Calculated properties

Within r2SCAN+rVV10, an unsupported (011) nanosheet comprising 6 cationic layers of orthorhombic Pca21-HfO2 (polar axis c, with 1 × (OH⁻ added on the positive face and H⁺ added on the negative face) per 37 Å² cell) (remark: not checked against measurements) is found to have an average bond length in cation layer 1 from the positive polar surface of 2.075 Å, an average bond length in cation layer 2 from the positive polar surface of 2.126 Å, an average bond length in cation layer 3 from the positive polar surface of 2.133 Å, an average bond length in cation layer 4 from the positive polar surface of 2.130 Å, an average bond length in cation layer 5 from the positive polar surface of 2.139 Å and an average bond length in cation layer 6 from the positive polar surface of 2.079 Å.

Within r2SCAN+rVV10, an unsupported (001) nanosheet comprising 6 cationic layers of orthorhombic Pca21-Hf0.5Zr0.5O2 (polar axis c, Hf and Zr in alternate planes, in-plane lattice relaxed, with areas as cut, with 1 × (OH⁻ added on the positive face and H⁺ added on the negative face) per 26 Å² cell) (remark: not checked against measurements) is found to have an average bond length in cation layer 1 from the positive polar surface of 2.085 Å, an average bond length in cation layer 2 from the positive polar surface of 2.141 Å, an average bond length in cation layer 3 from the positive polar surface of 2.137 Å, an average bond length in cation layer 4 from the positive polar surface of 2.138 Å, an average bond length in cation layer 5 from the positive polar surface of 2.138 Å and an average bond length in cation layer 6 from the positive polar surface of 2.099 Å.